Computed values

compound  system  theory  remark  result
an isolated pair of neutral Ar and Zn atoms  lowest electronic state found, spin-unrestricted  scalar-relativistic r2SCAN  -  net number of unpaired spins (1.1 Å apart) 0.00; net number of unpaired spins (1.2 Å apart) 0.00; net number of unpaired spins (1.3 Å apart) 0.00; net number of unpaired spins (1.4 Å apart) 0.00; net number of unpaired spins (1.5 Å apart) 0.00; net number of unpaired spins (1.6 Å apart) 0.00
He–B pair (neutral atoms, isolated)  for the lowest-energy unrestricted determinant found  scalar-relativistic Hartree-Fock  unlike r2SCAN's  net number of unpaired spins (0.125 Å apart) 3; net number of unpaired spins (0.25 Å apart) 3; net number of unpaired spins (1 Å apart) 3; net number of unpaired spins (1.1 Å apart) 3
Ti–I pair (neutral atoms, isolated)  for the lowest-energy unrestricted determinant found  scalar-relativistic MP2  unlike r2SCAN's  net number of unpaired spins (1 Å apart) 1; net number of unpaired spins (1.3 Å apart) 3
an isolated pair of neutral Zr and Lu atoms  lowest electronic state found, spin-unrestricted  scalar-relativistic MP2  unlike r2SCAN's  net number of unpaired spins (1.6 Å apart) 1
pair of neutral Ca atoms in vacuum  for the lowest-energy unrestricted determinant found  scalar-relativistic r2SCAN  -  net number of unpaired spins (2 Å apart) 2; net number of unpaired spins (2.2 Å apart) 2; net number of unpaired spins (2.4 Å apart) 2; net number of unpaired spins (2.6 Å apart) 2; net number of unpaired spins (3.5 Å apart) 0.00; net number of unpaired spins (3.75 Å apart) 0.00
Mg–Nb pair (neutral atoms, isolated)  for the lowest-energy unrestricted determinant found  scalar-relativistic r2SCAN  spin-contaminated, so the true ground state's may differ  net number of unpaired spins (2.6 Å apart) 5
Kr–La pair (neutral atoms, isolated)  for the lowest-energy unrestricted determinant found  scalar-relativistic Hartree-Fock  unlike r2SCAN's  net number of unpaired spins (1.2 Å apart) 5; net number of unpaired spins (1.3 Å apart) 5; net number of unpaired spins (2.6 Å apart) 3; net number of unpaired spins (2.8 Å apart) 3
V–Se pair (neutral atoms, isolated)  for the lowest-energy unrestricted determinant found  scalar-relativistic r2SCAN  -  net number of unpaired spins (0.6 Å apart) 1; net number of unpaired spins (0.7 Å apart) 1; net number of unpaired spins (0.8 Å apart) 1; net number of unpaired spins (0.9 Å apart) 1; net number of unpaired spins (1 Å apart) 3; net number of unpaired spins (1.1 Å apart) 5
an isolated pair of neutral H and Ba atoms  lowest electronic state found, spin-unrestricted  scalar-relativistic LDA  unlike r2SCAN's  net number of unpaired spins (0.05 Å apart) 1; net number of unpaired spins (0.07 Å apart) 1
Ca–Nb pair (neutral atoms, isolated)  for the lowest-energy unrestricted determinant found  scalar-relativistic PBE0  unlike r2SCAN's  net number of unpaired spins (0.25 Å apart) 1; net number of unpaired spins (1.8 Å apart) 1
an isolated pair of neutral Ne and Ga atoms  lowest electronic state found, spin-unrestricted  scalar-relativistic Hartree-Fock  unlike r2SCAN's  net number of unpaired spins (0.15 Å apart) 3; net number of unpaired spins (0.2 Å apart) 3; net number of unpaired spins (0.8 Å apart) 3
an isolated pair of neutral Fe and As atoms  lowest electronic state found, spin-unrestricted  scalar-relativistic CCSD(T)  unlike r2SCAN's  net number of unpaired spins (1.8 Å apart) 1